With PBEsol, we obtain for AgGaSe2 in Pmn21 a N(E) within ~0.4 eV of EF of 0.089 states/eV per atom and a ΔE vs. I-42d order of 75.29 meV per atom.

Calculations on TaNb2MoS8 in P-6m2 (+4.5% [1-100] uniaxial strain, lateral dimensions fixed) with r2SCAN+D3(BJ) yield a N(E) within ~0.4 eV of EF of 0.518 states/eV per atom, an E_strain of 21.65 meV per atom and a stress along the uniaxial loading direction (positive for tension) of 7.991 GPa.

Calculations on Ta8Ru3Cu in P4/mmm with LDA yield a N(E) within ~0.4 eV of EF of 0.778 states/eV per atom.

With PBEsol, we obtain for TaSi5Ge6 in C222 a N(E) within ~0.4 eV of EF of 0.327 states/eV per atom.

With SOGGA, we obtain for Mn8CoNi3Al4 in P-43m (+1.6% uniaxial strain along [110]) (remark: doubtful) a N(E) within ~0.4 eV of EF of 0.829 states/eV per atom, a spin polarisation in the vicinity of the Fermi level of -2.11 % and a highest spin magnetic moment among all atomic sites of 2.652 μB.

With TASK, we obtain for Zr2TiV6Mn3 in Immm (+1% uniaxial strain along [001]) a N(E) within ~0.4 eV of EF of 0.967 states/eV per atom.

Calculations on Zr6FeCd5 in Immm (at 2 GPa) with r2SCAN yield a N(E) within ~0.4 eV of EF of 0.675 states/eV per atom.

Calculations on W2Ti3Hf2N7 in R3m with BEEF-vdW yield a N(E) within ~0.4 eV of EF of 0.454 states/eV per atom.

With r2SCAN-L, we obtain for Al6N3As2P in Cm a N(E) within ~0.4 eV of EF of 0.034 states/eV per atom.

With LDA, we obtain for RuCoNiAl3 in P3m1 a N(E) within ~0.4 eV of EF of 0.442 states/eV per atom.

Calculations on BaMn2Ge2 in I4/mmm (spin-restricted) with r2SCAN yield a N(E) within ~0.4 eV of EF of 1.421 states/eV per atom.

With HSEsol, we obtain for Rh3Ni3Cu2Al8 in P4/mmm a N(E) within ~0.4 eV of EF of 0.268 states/eV per atom.

Calculations on Np2S5 in P42/nmc with rVV10 yield a N(E) within ~0.4 eV of EF of 1.265 states/eV per atom and a spin polarisation in the vicinity of the Fermi level of 89.84 %.

Calculations on Ba4BiO6 in R-3c (+2.4% biaxial strain in the (10-10) plane) with optB86b-vdW yield a N(E) within ~0.4 eV of EF of 0.235 states/eV per atom.

With PBEsol+D3(BJ), we obtain for BaPb3 in R-3m (uniaxially strained by +1.5% along [0001]) a N(E) within ~0.4 eV of EF of 0.513 states/eV per atom.

Calculations on La2AsSe in P4/mmm with PBEsol yield a N(E) within ~0.4 eV of EF of 0.409 states/eV per atom and a ΔE vs. Pmmn order of 0.228 meV per atom.

Calculations on RuCo2IrRh2Al6 in Fmm2 with HSEsol yield a N(E) within ~0.4 eV of EF of 0.129 states/eV per atom.

With PBEsol, we obtain for Ca2ScIn9 in I4/mmm (cell parameters taken from Ca2LaIn9) a N(E) within ~0.4 eV of EF of 0.525 states/eV per atom.

With PBEsol+SOC, we obtain for PtNi6AgAl8 in Cmmm a N(E) within ~0.4 eV of EF of 0.378 states/eV per atom.

Calculations on Ag13In3 in Amm2 (uniaxially strained by +2% along [100]) with r2SCAN yield a N(E) within ~0.4 eV of EF of 0.278 states/eV per atom, an E_strain of 1.147 meV per atom and a stress along the uniaxial loading direction (positive for tension) of 0.667 GPa.

With rev-vdW-DF2, we obtain for Fe3PtNi2 in Pmma a N(E) within ~0.4 eV of EF of 0.843 states/eV per atom, a spin polarisation in the vicinity of the Fermi level of -28.99 % and a highest spin magnetic moment among all atomic sites of 2.714 μB.

Calculations on CeNiAlGa3 in Cmcm with MS1 yield a N(E) within ~0.4 eV of EF of 1.210 states/eV per atom.

With HSE06, we obtain for Ti2Nb4Mo8AlAg in C2/m (+1.6% uniaxial strain along [100]) a N(E) within ~0.4 eV of EF of 0.746 states/eV per atom, an E_strain of 2.886 meV per atom and a stress along the uniaxial loading direction (positive for tension) of 3.432 GPa.

With vdW-DF2, we obtain for TaSn2PtTe8 in P3m1 a N(E) within ~0.4 eV of EF of 0.575 states/eV per atom.